Simulation summary

Ti + Hg system (two neutral atoms in free space), spin-polarized (unrestricted), lowest state found by scalar-relativistic ωB97M-V (remark: unlike r2SCAN's) => net number of unpaired spins at a separation of 2.6 Å 2
titanium-doped tetragonal-phase ZrO$_{2}$ (P42/nmc), doping level 6.25% of cation sites, polar-phase (111) in-plane lattice, ε$_{∥}$ = +1%, this phase in its lowest-energy epitaxial orientation, single quasirandom Zr$_{30}$Ti$_{2}$O$_{64}$ supercell by r2SCAN+rVV10 (remark: not checked against measurements) => shortest lattice parameter of the pseudocubic cell 5.069 Å, pseudocubic lattice parameter b$_{pc}$, with a$_{pc}$ ≤ b$_{pc}$ ≤ c$_{pc}$ 5.083 Å, longest pseudocubic lattice constant 5.233 Å
monoclinic ordered In$_{0.125}$Al$_{0.875}$N [Cm], germanium on the indium site, ordered alloy by DD-RSH-CAM (remark: this method missed its lab check) => highest stable defect charge state 1 e, lowest value of q among the stable charge states 0.00 e
the gas-phase dissociative ionization e⁻ + Ru(allyl)Br → Ru(allyl)⁺ + Br + 2 e⁻ by B2GP-PLYP-D3(BJ)//ωB97X-D3(BJ) (remark: not checked against measurements) => thermodynamic energy threshold E$_{thr}$ at 0 K 10.22 eV
rock-salt MgO with 4 Be for Mg in 16 formula units, one quasi-random cell, (001) film at +2% biaxial strain, space group P1, pseudocubic axes a ≤ b by PBEsol on r2SCAN+rVV10 geometries (remark: this method missed its lab check) => ε$_{∞}$ along a 3.19, ion-clamped dielectric constant along b 3.20, high-frequency dielectric constant along c 3.15
amorphous Al$_{2}$O$_{3}$ with 7.2×10¹⁴ OH/cm², reaction C2H5S* + H2 → EtSH + H* at a full inhibitor layer of ethanethiol (bound by EtSH + OH* → C2H5S* + H2O; 4.5 per nm²), A = 1.11 nm² per cell by optB88-vdW//r2SCAN+rVV10 (remark: r2SCAN+rVV10 missed its lab check on layers' densities and losses; an approximate top, which may be no true saddle; one patch of a glass that a learned potential made; the slab has a lower form) => activation barrier relative to the adsorbed state 1.56 eV, E$_{TS}$ − E(separated reactants) 1.48 eV
wurtzite AlN with Gd on 16.7% of the cation sites, (0001) film at -3% biaxial strain, one quasi-random Al40Gd8N48 cell, lowest unconstrained path found for polarization reversal in 48 formula units by r2SCAN (remark: not checked against measurements) => ferroelectric switching barrier 59.4 meV per formula unit
Al(C2H5)Cl adsorbed on Al-terminated Al3Ti(110) by rev-vdW-DF2 => internal Al-Cl bond length of the adsorbate 2.41 Å
cubic NbN [Fm-3m], fully relaxed (001)[110] shear deformation by r2SCAN (remark: in r2SCAN the structure is unstable, or nearly so, even before it's strained) => stored elastic energy under 38.5% shear deformation 334.2 meV atom⁻¹, stored elastic energy under 42% shear deformation 405.6 meV atom⁻¹, stored elastic energy under 43.7% shear deformation 440.2 meV atom⁻¹, stored elastic energy under 45.5% shear deformation 478.8 meV atom⁻¹
tetragonal WSi$_{2}$ [I4/mmm], cobalt on the silicon site by r2SCAN => relaxation volume V$_{rel}$ calculated with a supercell of 225 lattice sites 1.4 Å^3, separation between the defect atom and its nearest Si neighbour 2.48 Å, Bader net charge of the cobalt atom forming the defect 0.02 e, on-site magnetic moment of the Co point defect, component along the net moment of the supercell 1.85 Bohr magnetons
amorphous In-Ga-Zn-O (In:Ga:Zn = 2:1:1), Zn atom (bonded to 4 O; 3.53 Å from the defect) at an O vacancy holding one H (charge -1; as H on metal; the missing O was bonded to 2 Ga and 1 Zn; nearest metals Ga at 1.7 Å, Ga at 1.9 Å, Zn at 2.4 Å, Ga at 2.6 Å and Ga at 3.7 Å) by LAK on r2SCAN geometries (remark: such values missed their lab check; a learned potential made the glass; the structure isn't a minimum in HSE06; metals trap two of the electrons, and in HSE06 such forms are almost never as stable as charge +1) => electric quadrupole interaction constant C_Q(⁶⁷Zn) 31.9 MHz
short-circuited IrAl(001)/Al$_{0.67}$Sc$_{0.33}$N(0001)/IrAl(001) capacitor with a wurtzite film and Al-terminated electrodes, 8 cation layers thick, ordered alloy with zigzag minority-cation chains, CsCl-type IrAl strained to match the film, abrupt interfaces, single domain by TASK on r2SCAN+rVV10 geometries (remark: not checked against measurements; the electrode is strained by up to 5.7%) => out-of-plane electric field in the film (negative when opposite to the polarization) 7.9 MV/cm
gaseous CdH2, name: cadmium dihydride by ωB97X-D3(BJ) => Cd Hirshfeld charge 0.34 e, Hirshfeld net atomic charge on each hydrogen -0.17 e
Ge, oxygen–nitrogen defect pair (O$_{i}$–N$_{Ge}$), at the measured lattice, charge -1, atom: Ge with 1 O at 1.77 Å, 1 N at 1.90 Å and 2 Ge at 2.44 to 2.53 Å, 1.8 Å from the defect by PBEsol ΔSCF on r2SCAN geometries (remark: such values missed their lab check; one k-point can split like atoms by about 0.3 eV; it made Ge-O's shifts about four times too small) => Ge 2p core-level binding energy shift from the defect-free crystal 0.40 eV
gas-phase reaction SiH2(NHtBu)2 + HF → SiH2F(NHtBu) + tBuNH2 by CCSD(T)//PBE0-D3(BJ) (remark: not checked against measurements; the barrier from the reactants' complex may be much higher) => apparent enthalpy barrier of the single step at 298 K, relative to infinitely separated reactants 11.2 kJ mol⁻¹
a free-standing (110) film of 2 cation layers cut from α-PbO2-type (Pbcn) TiO2, indexed on a 4.5 × 5.5 × 4.9 Å cell, bare by r2SCAN+rVV10 (remark: this method missed its lab check) => interlayer relaxation between cation layers 1 and 2 relative to the bulk (numbered from the surface, averaged over both faces) -1.2 %
HfZrO4 [P-1], Ti on Zr's site, an ordered alloy, with the pure elements as reservoirs by HSE06 (remark: a hybrid suits this metal reservoir poorly; not checked against measurements) => formation energy ΔE$_{f}$ with the Fermi level at the center of the bandgap 1.72 eV, q minimizing the formation energy E$_{f}$(q) at E$_{F}$ = E$_{g}$/2 above the VBM 0.00 e, defect formation energy at the valence band maximum (q = 0) 1.72 eV, defect formation energy at the valence band maximum (q = -1) 5.47 eV, defect formation energy at the valence band maximum (q = -2) 10.73 eV
Ru [P63/mmc], adsorbed atomic H on the (0001) surface, unreconstructed, with the B step (close-packed, with a triangular microfacet), on the vicinal (01-19) surface with terraces 10.5 Å wide on average, between A and B steps in turn, one H per 8.1 Å of step, with H at the step, bonded to 1 Ru of the terrace, 2 Ru of the step's foot and 1 Ru of the step's edge by PBEsol (remark: not checked against measurements; on a coarse k-mesh; may be a saddle) => relative energy (lowest-energy step site set to zero) 0.32 eV
CF$_{3}$⁻ loss from Ti(CF$_{3}$)Cl$_{3}$⁻ to form TiCl$_{3}$ in the gas phase by ωB97M-V//ωB97X-D3(BJ) (remark: not checked against measurements) => reaction energy for dissociation at 0 K 3.35 eV
trigonal Al$_{3}$Ni$_{2}$ [P-3m1], oxygen trapped by the aluminum vacancy, lowest-energy Al site, O coordinated by 3 Al, one Ni atom moved from its own sublattice to the Al sublattice by RPBE on rescaled r2SCAN geometries (remark: not checked against measurements; includes the vacancy's move to another kind of site) => vacancy trapping energy of interstitial oxygen neglecting zero-point energy (positive when trapping is favorable) 0.68 eV, energy released when the vacancy captures an interstitial O atom (positive if exothermic, with r²SCAN zero-point correction) 0.68 eV
amorphous SiO$_{2}$ with 4.1×10¹⁴ OH/cm², reaction O-H* + GeCl4 → O-GeCl3* + HCl, A = 1.45 nm² per cell by r2SCAN+rVV10 (remark: this method missed its lab check on barriers; a higher saddle may lie on the way; one patch of a glass that a learned potential made; the slab has a lower form) => E$_{TS}$ − E(separated reactants) 0.38 eV
Rh-doped Mo(110) (one substitutional dopant, site 4.4 Å below the surface) by r2SCAN+rVV10 on rescaled rev-vdW-DF2 geometries (remark: the same calculation in rev-vdW-DF2 missed its lab check on pure metals) => energy to replace one molybdenum atom with rhodium using the elemental solids as reservoirs 0.59 eV
zincblende AlN with 25% La cation substitution, zero external stress, random alloy modelled by one Al$_{36}$La$_{12}$N$_{48}$ SQS by r2SCAN (remark: the same calculation in HSE06 missed its lab check) => calculated band gap E$_{g}$ (counting any defect levels) 2.27 eV
β-Si$_{3}$N$_{4}$, vacancy–silicon defect pair (v$_{N}$–Si$_{N}$), first N site 3-coordinate by Si, mean 1.73 Å, second N site 3-coordinate by Si, mean 1.74 Å, spin-only moments 1 μB (charge +1) and 0 μB (charge 0), charge 0 in a higher-lying local minimum by DD-r2SCAN (remark: from an extrapolated curve; such barriers missed their lab check, and real ones can be far lower) => classical h⁺ capture barrier (CCD curve crossing, q$_{initial}$ = 0) 0.87 eV
coherently strained Al$_{0.25}$Ga$_{0.75}$As on GaAs(001), interface number 1 by TASK (remark: the alloy is an ordered stand-in; not checked against measurements) => conduction band offset (CBM of Al0.25Ga0.75As less that of GaAs) 0.20 eV
gas-phase ion-pair formation e⁻ + HfCl3(Me-amd) → HfCl2(Me-amd)⁺ + Cl⁻ + e⁻, Me-amd: N,N'-dimethylacetamidinato by ωB97M-V//ωB97X-D3(BJ) (remark: not checked against measurements) => thermodynamic energy threshold E$_{thr}$ at 0 K 7.07 eV
HfO$_{2}$(-111) (monoclinic, hydroxylated, 2.3 terminal OH nm⁻² + 2.3 bridging OH nm⁻²), C atom (in CH3; bonded to 3 H, and to O of the surface) of reacted CH2 (turned into CH3 (with H from the slab, on O)), coverage 0.76 × 10¹⁴ cm⁻² by HSE06 ΔSCF on r2SCAN+rVV10 geometries (remark: its lab check passed, but had no case like this; other products may be lower) => carbon 1s ionisation energy referred to the adsorbate-free surface's vacuum level after calibration against a single measured line 290.99 eV
interstitial H near the interface of SiO$_{2}$ on Si$_{0.75}$Ge$_{0.25}$(110) strained to Si, z = 5.2 Å into a-SiO$_{2}$ (z = 0 at interface 2), nearest bonded atoms 1 O at q = +1 and 1 Si at q = -1 by HSE06 (remark: one site in one model; its depth differs with its charge) => net spin polarization N↑ − N↓ in charge state +1 0.00 Bohr magnetons, shortest interatomic distance from the H atom to a bonded neighbour, O, charge state +1 0.997 Å, IAO partial charge on H (charge state +1) 0.43 e
orthorhombic TlNa [Cmcm], crystal structure from r²SCAN, lattice constants ordered c < b < a by r2SCAN => average Fermi velocity 8.21 ×10⁵ m/s
bond cleavage in MoOCl$_{4}$* yielding MoCl$_{4}$* and O* on the Mo/N-terminated (001) facet of β-phase Mo$_{2}$N by RPBE//rev-vdW-DF2 (remark: this method puts whole depositions too far uphill) => surface reaction energy ΔE, each adsorbate in its own cell 0.06 eV
clean W(110), reaction C4H9* + H2 → C4H10 + H* at a full inhibitor layer of butanethiol (bound by BuSH → C4H9* + S* + ½ H2; 2.7 per nm²), 1.48 nm² periodic slab, gas held at 10 Pa by transition-state theory on rev-vdW-DF2//r2SCAN+rVV10 (remark: r2SCAN+rVV10 missed its lab check on layers' densities and losses; a higher saddle may lie on the way; the loss may only thin the layer) => log10 of the site-normalized net reaction rate in s⁻¹ at 150 °C, with competing channels neglected 0.5, log10 of the site-normalized net reaction rate in s⁻¹ at 250 °C, with competing channels neglected 1.7, log10 of the site-normalized net reaction rate in s⁻¹ at 350 °C, with competing channels neglected 1.9, log10 of the site-normalized net reaction rate in s⁻¹ at 450 °C, with competing channels neglected 2.1
hydrogenated amorphous silicon carbide (a-SiC:H, 42 at.% H, Si$_{40}$C$_{44}$H$_{60}$ cell), reaction Si-C + NH3 → Si-NH2 + H-C of one molecule with one Si-C bond, single typical site, bond length 1.91 Å, first shell of target Si: 4 C, of leaving C: 1 H and 3 Si, angles to the bond at C: 107°, 111°, 115° by r2SCAN+rVV10 (remark: not checked against measurements; the glass is a bond-switching model) => encounter complex energy relative to the infinitely separated molecule and glass 1.88 eV